Simulation summary

Si-site vacancy with 2 H atoms added, near the interface of SiO₂ on (001) Si₀.₇₅Ge₀.₂₅ strained to Si, 3.5 Å into the Si0.75Ge0.25 from interface 1 / DFT (r2SCAN) (remark: one site in one model; a nearby site is lower; a lower state of another sort isn't counted; includes a wider rearrangement of the stack; not checked against measurements) / binding energy (positive if bound) relative to 2 separate atoms of interstitial H 8.3 Å into the Si0.75Ge0.25 (Fermi level at the VBM of Si0.75Ge0.25) 4.03 eV / binding energy (positive if bound) relative to 2 separate atoms of interstitial H 8.3 Å into the Si0.75Ge0.25 (Fermi level at mid-gap of Si0.75Ge0.25) 4.40 eV